DFT results

We ran rev-vdW-DF2 on the reaction Ni(dmap)* + H* → Ni* + Hdmap* on Ni(111) (Hdmap: 1-dimethylamino-2-propanol, dmap: 1-dimethylamino-2-propoxide) (remark: this method missed its lab check) and found that its activation energy Ea (reference: reactants adsorbed separately) is 1.72 eV.

When the reaction in water with HF and Ti(OH)3(OHf(OH)3) as reactants and HfF(OH)3 and Ti(OH)4 as products (in pure water, 1 M undissociated molecules, continuum solvation only) is calculated with r2SCAN-D4/SMD//B3LYP-D4 (remark: checked against only a few measurements; the continuum hydrates HF too weakly), the reaction free energy at 25 °C is -40.8 kJ/mol.